the gas-phase ligand exchange Si(OCH3)4 + Al(CH3)3 → Si(CH3)(OCH3)3 + Al(CH3O)(CH3)2
functional: r2SCAN-D4//ωB97X-D3(BJ)
remark: not checked against measurements
enthalpy change of the reaction at 298 K: -30.8 kJ/mol

protolytic elimination of HF from HfF4 + CH3OH to form Hf(CH3O)F3 in the gas phase
functional: ωB97M-V//ωB97X-D3(BJ)
remark: this method missed its lab check on transition metals' reaction enthalpies
enthalpy change of the reaction at 298 K: 29.8 kJ/mol
ΔG_rxn (100 °C, 1 bar): 32.0 kJ/mol
ΔG_rxn (200 °C, 1 bar): 33.3 kJ/mol
ΔG_rxn (300 °C, 1 bar): 34.5 kJ/mol
ΔG_rxn (400 °C, 1 bar): 35.8 kJ/mol

gas-phase reaction GaH2(NH2) → GaH + NH3
functional: CCSD(T)//PBE0-D3(BJ)
remark: not checked against measurements
reaction enthalpy ΔHr at T = 298 K: 109.8 kJ/mol

gas-phase reaction TiCl4 + NH3 → TiCl3(NH2) + HCl
functional: PBE0-D3(BJ)
remark: not checked against measurements
reaction enthalpy ΔHr at T = 298 K: 61.8 kJ/mol
ΔS_rxn at 298 K and 1 bar: 28 J/(mol K)

gas-phase abstraction reaction of Ga(CH3)3 with CH3 to give Ga(CH2)(CH3)2 and CH4
functional: PBE0-D3(BJ)//ωB97X-D3(BJ)
enthalpy change of the reaction at 298 K: -23.0 kJ/mol

gas-phase reaction Ta(CH3)3Cl2 → Ta(CH3)Cl2 + C2H6
functional: r2SCAN-D4//PBE0-D3(BJ)
remark: not checked against measurements; a ground state's spin is unsure
reaction enthalpy ΔrH at T = 298 K: 173.8 kJ/mol

gas-phase reaction SiCl(CH3)3 + cyclo[NHSiH2NHSiH2] → Si(CH3)3(NHSiH2NHSiH2Cl), second reactant: a molecular model of a silazane ring of two Si; surface modeled: silicon nitride
functional: PW6B95-D3(BJ)//ωB97X-D3(BJ)
remark: not checked against measurements; a structure keeps a stray imaginary mode
enthalpy change of the reaction at 298 K: -88.1 kJ/mol

gas-phase reaction AgEt → AgH + C2H4
functional: r2SCAN-D4//PBE0-D3(BJ)
remark: not checked against measurements
reaction enthalpy ΔHr at T = 298 K: 96.5 kJ/mol

homogeneous gas reaction in which TiF4 and BCl3 swap ligands to yield TiClF3 and BCl2F
functional: PW6B95-D3(BJ)//ωB97X-D3(BJ)
remark: not checked against measurements
enthalpy change of the reaction at 298 K: -35.6 kJ/mol

gas-phase reaction MoO2Cl → MoO2 + Cl
functional: optB88-vdW//PBE0-D3(BJ)
reaction enthalpy ΔrH at T = 298 K: 447.7 kJ/mol

the gas-phase reaction Ti(OEt)4 → TiH(OEt)3 + MeCHO
functional: ωB97M(2)//PBE0-D3(BJ)
remark: not checked against measurements
reaction enthalpy ΔHr at T = 298 K: 208.8 kJ/mol

the gas-phase reaction CH3CH(CH3)CHC(CH3)CH3 → CH3CHCHC(CH3)CH3 + CH3
functional: optB88-vdW//PBE0-D3(BJ)
reaction enthalpy ΔrH at T = 298 K: 280.2 kJ/mol

the gas-phase ligand exchange Cu(iPr-amd) + Al(CH3)3 → Cu(CH3) + Al(iPr-amd)(CH3)2, iPr-amd: N,N'-diisopropylacetamidinate
functional: r2SCAN-D4//ωB97X-D3(BJ)
remark: not checked against measurements
enthalpy change of the reaction at 298 K: -133.2 kJ/mol

gas-phase ligand exchange Al(CH3)2Cl + AlCl3 → Al(CH3)Cl2 + Al(CH3)Cl2
functional: ωB97M-V//ωB97X-D3(BJ)
remark: not checked against measurements
enthalpy change of the reaction at 298 K: -18.6 kJ/mol
ΔG_rxn (100 °C, 1 bar): -22.6 kJ/mol
ΔG_rxn (200 °C, 1 bar): -23.6 kJ/mol
ΔG_rxn (300 °C, 1 bar): -24.7 kJ/mol
ΔG_rxn (400 °C, 1 bar): -25.7 kJ/mol

vapor-phase abstraction reaction of Zn(C2H5)2 with hydrogen atoms producing Zn(C2H4)(C2H5) and H2
functional: PBE0-D3(BJ)//ωB97X-D3(BJ)
enthalpy change of the reaction at 298 K: -40.3 kJ/mol

homogeneous gas reaction in which MoO2Br2 and AlH3 swap ligands to yield MoH(O)2Br and AlH2Br
functional: ωB97M-V//ωB97X-D3(BJ)
remark: not checked against measurements
enthalpy change of the reaction at 298 K: -35.9 kJ/mol
ΔG_rxn (100 °C, 1 bar): -45.2 kJ/mol
ΔG_rxn (200 °C, 1 bar): -47.9 kJ/mol
ΔG_rxn (300 °C, 1 bar): -50.6 kJ/mol
ΔG_rxn (400 °C, 1 bar): -53.4 kJ/mol

gas-phase reaction Be(OiPr)2 → Be(OH)(OiPr) + propene
functional: ωB97M(2)//PBE0-D3(BJ)
remark: not checked against measurements
reaction enthalpy ΔHr at T = 298 K: 57.4 kJ/mol

the gas-phase reaction PH2(tBu) + H2O → PH(tBu)(OH) + H2
functional: ωB97M-V//PBE0-D3(BJ)
remark: not checked against measurements
reaction enthalpy ΔHr at T = 298 K: 5.9 kJ/mol
Gibbs free energy change of the reaction at 298 K and 1 bar: 14 kJ/mol
Gibbs free energy change of the reaction at 500 K and 1 bar: 19 kJ/mol
Gibbs free energy change of the reaction at 700 K and 1 bar: 23 kJ/mol

the gas-phase reaction CH3CH(CH3)NCCH2 → CH3CHCH3 + CH2CN
functional: RPBE//PBE0-D3(BJ)
remark: not checked against measurements
reaction enthalpy ΔrH at T = 298 K: 187.2 kJ/mol

the gas-phase reaction Hf(OtBu)4 + NH3 → Hf(NH2)(OtBu)3 + tBuOH
functional: r2SCAN-D4//PBE0-D3(BJ)
remark: not checked against measurements
reaction enthalpy ΔHr at T = 298 K: 77.6 kJ/mol

gas-phase reaction Al(iPr)3 + NH3 → Al(iPr)2(NH2) + C3H8
functional: r2SCAN-D4//PBE0-D3(BJ)
remark: not checked against measurements
reaction enthalpy ΔHr at T = 298 K: -122.9 kJ/mol

homogeneous gas reaction in which TiF4 and AlI3 swap ligands to yield TiF3I and AlFI2
functional: ωB97M-V//ωB97X-D3(BJ)
remark: not checked against measurements
enthalpy change of the reaction at 298 K: 11.5 kJ/mol
ΔG_rxn (100 °C, 1 bar): 2.1 kJ/mol
ΔG_rxn (200 °C, 1 bar): -0.8 kJ/mol
ΔG_rxn (300 °C, 1 bar): -3.6 kJ/mol
ΔG_rxn (400 °C, 1 bar): -6.5 kJ/mol

the gas-phase oxidative addition IrCp(CO) + CH3OH → IrH(CH3O)Cp(CO)
functional: PW6B95-D3(BJ)//ωB97X-D3(BJ)
remark: the same calculation in ωB97M-V missed its lab check on transition metals' reaction enthalpies; strong spin-orbit coupling is left out
enthalpy change of the reaction at 298 K: -128.7 kJ/mol

the gas-phase protolysis AlH(CH3)2 + HCl → AlH(CH3)Cl + CH4
functional: ωB97M-V//ωB97X-D3(BJ)
enthalpy change of the reaction at 298 K: -169.0 kJ/mol
ΔG_rxn (100 °C, 1 bar): -165.6 kJ/mol
ΔG_rxn (200 °C, 1 bar): -164.8 kJ/mol
ΔG_rxn (300 °C, 1 bar): -163.8 kJ/mol
ΔG_rxn (400 °C, 1 bar): -162.6 kJ/mol

protolytic elimination of HCl from Al(CH3)2Cl + HCOOH to form Al(HCOO)(CH3)2 in the gas phase
functional: r2SCAN-D4//ωB97X-D3(BJ)
enthalpy change of the reaction at 298 K: -40.6 kJ/mol

the gas-phase ligand exchange Ru(Me-amd)2(CO)2 + SiH2Cl2 → Ru(Me-amd)Cl(CO)2 + SiH2ClN(C(CH3)(NCH3))(CH3), Me-amd: N,N'-dimethylacetamidinate
functional: ωB97M-V//ωB97X-D3(BJ) (ωB97X-V for some structures)
remark: not checked against measurements
enthalpy change of the reaction at 298 K: 42.9 kJ/mol
ΔG_rxn (100 °C, 1 bar): 35.7 kJ/mol
ΔG_rxn (200 °C, 1 bar): 33.0 kJ/mol
ΔG_rxn (300 °C, 1 bar): 30.1 kJ/mol
ΔG_rxn (400 °C, 1 bar): 27.0 kJ/mol

homogeneous gas reaction in which BBr3 and AlCl3 swap ligands to yield BBr2Cl and AlBrCl2
functional: ωB97M-V//ωB97X-D3(BJ)
remark: not checked against measurements
enthalpy change of the reaction at 298 K: -10.3 kJ/mol
ΔG_rxn (100 °C, 1 bar): -16.9 kJ/mol
ΔG_rxn (200 °C, 1 bar): -18.7 kJ/mol
ΔG_rxn (300 °C, 1 bar): -20.4 kJ/mol
ΔG_rxn (400 °C, 1 bar): -22.1 kJ/mol

gas-phase reaction SiBr2(CH3)2 → C2H6 + SiBr2
functional: rev-vdW-DF2//PBE0-D3(BJ)
remark: not checked against measurements
reaction enthalpy ΔrH at T = 298 K: 179.7 kJ/mol

the gas-phase reaction Hf(NMe2)3(StBu) → Hf(NMe2)3(SH) + Me2C=CH2
functional: CCSD(T)//PBE0-D3(BJ)
remark: not checked against measurements
reaction enthalpy ΔHr at T = 298 K: 64.3 kJ/mol

gas-phase reaction Ru(cymene) + Si(NH2)4 → RuH(NHSi(NH2)3)(cymene), second reactant: a molecular model of an amino group; surface modeled: silicon nitride; cymene: p-cymene
functional: ωB97M-V//ωB97X-D3(BJ) (ωB97X-V for some structures)
remark: not checked against measurements; the new group bends back onto the metal, which a surface may not allow
enthalpy change of the reaction at 298 K: -201.0 kJ/mol
ΔG_rxn (100 °C, 1 bar): -120.9 kJ/mol
ΔG_rxn (200 °C, 1 bar): -98.5 kJ/mol
ΔG_rxn (300 °C, 1 bar): -76.0 kJ/mol
ΔG_rxn (400 °C, 1 bar): -53.6 kJ/mol

gas-phase reaction of Co(CO)2(NO) with SiH2Cl2 giving the oxidative-addition product CoH(SiHCl2)(CO)2(NO)
functional: ωB97M-V//ωB97X-D3(BJ)
remark: this method missed its lab check on transition metals' reaction enthalpies; spin-contaminated; the bond is only partly broken in the product
enthalpy change of the reaction at 298 K: -45.8 kJ/mol
ΔG_rxn (100 °C, 1 bar): 21.4 kJ/mol
ΔG_rxn (200 °C, 1 bar): 40.3 kJ/mol
ΔG_rxn (300 °C, 1 bar): 59.2 kJ/mol
ΔG_rxn (400 °C, 1 bar): 78.1 kJ/mol

gas-phase reaction cod → cyclo[CCCH2CH2CHCHCH2CH2] + H2, cod: 1,5-cyclooctadiene
functional: r2SCAN+rVV10//PBE0-D3(BJ)
remark: not checked against measurements
reaction enthalpy ΔrH at T = 298 K: 204.0 kJ/mol